First-principles data

Crystal & Case & Functional & Remark & Result \\
\hline
bare Co(0001) & C atom (bonded to H, 2 C and Ru; one of 4 alike) of intact adsorbed tricarbonyl(1,3-cyclohexadiene)ruthenium, coverage 1.19 per nm² & RPBE ΔSCF on r²SCAN+rVV10 geometries & its lab check passed, but had no case like this & C 1s binding energy (referenced to the Fermi level, calibrated to one measured line) 284.03 eV \\
α-cristobalite SiO2(101) with 2.4 OSiMe3 and 2.4 OH per nm² & C atom (in a molecule with no bond to the surface; bonded to 2 H, C and Zn; one of 2 alike) of intact adsorbed ZnEt2, coverage 0.61 per nm² & r²SCAN ΔSCF on r²SCAN+rVV10 geometries & its lab check passed, but had no case like this; one of several forms of this termination & C 1s core-level binding energy (CLBE, from the surface's pre-adsorption vacuum level, aligned to one measured peak) 288.21 eV \\
hydroxylated monoclinic HfO$_2$ (001) facet with 7.6 μ-OH groups per nm² & C atom (in C4HF6; bonded to 2 F and C, and to O of the surface) of reacted hexafluorobutadiene (turned into C4HF6 (with H from the slab, on Hf and O)), adsorbed at a surface density of 0.95 × 10¹⁴ per cm² & PBEsol ΔSCF on r²SCAN+rVV10 geometries & its lab check passed, but had no case like this; other products may be lower & C 1s core-level binding energy (CLBE, from the surface's pre-adsorption vacuum level, aligned to one measured peak) 296.41 eV \\
Ru(0001), with a quarter layer of O in hcp hollows (2×2) & C atom (in C13H17HfO; bonded to 3 H and C; 1.7 Å above the adsorbate-free surface's top heavy atom) of reacted Hf(MeCp)2Me(OMe) (split into C13H17HfO (on O) and CH3 (on Ru)), coverage 0.57 per nm² & r²SCAN ΔSCF on r²SCAN+rVV10 geometries & its lab check passed, but had no case like this; other products may be lower & C 1s binding energy (referenced to the Fermi level, calibrated to one measured line) 284.53 eV \\
bixbyite In$_2$O$_3$ exposing an adsorbate-free (111) plane & C atom (bonded to 3 H and O) of intact adsorbed MeOH, adsorbed at a surface density of 0.56 × 10¹⁴ per cm² & PBEsol ΔSCF on r²SCAN+rVV10 geometries & - & C 1s core-level binding energy (CLBE, from the surface's pre-adsorption vacuum level, aligned to one measured peak) 291.87 eV \\
(0001) surface of β-Si$_3$N$_4$ with NH$_2$ and NH coverages of 6.0 and 6.0 nm⁻² & C atom (in a molecule with no bond to the surface; bonded to 3 C and Ru; one of 3 alike) of intact adsorbed (2,4-dimethylpentadienyl)(ethylcyclopentadienyl)ruthenium, adsorbed at a surface density of 0.67 × 10¹⁴ per cm² & r²SCAN ΔSCF on r²SCAN+rVV10 geometries & its lab check passed, but had no case like this & C 1s core-level binding energy (CLBE, from the surface's pre-adsorption vacuum level, aligned to one measured peak) 289.64 eV \\
clean (110)-oriented RuAl surface & C atom (bonded to H and 2 C, and to Ru of the surface; one of 4 alike) of intact adsorbed (benzene)(1,3-cyclohexadiene)ruthenium, adsorbed at a surface density of 1.00 × 10¹⁴ per cm² & RPBE ΔSCF on r²SCAN+rVV10 geometries & its lab check passed, but had no case like this; partly dissociated, with a bond stretched by over 18%; at best metastable, as a reacted form is lower & C 1s binding energy (referenced to the Fermi level, calibrated to one measured line) 283.98 eV \\
hydroxylated anatase TiO$_2$(001) at a terminal OH coverage of 4.7 nm⁻² & C atom (bonded to 3 H and C) of intact adsorbed Si(nPr)(OMe)3, adsorbed at a surface density of 0.78 × 10¹⁴ per cm² & r²SCAN ΔSCF on r²SCAN+rVV10 geometries & its lab check passed, but had no case like this; the real surface's full reconstruction is left out & C 1s core-level binding energy (CLBE, from the surface's pre-adsorption vacuum level, aligned to one measured peak) 290.19 eV \\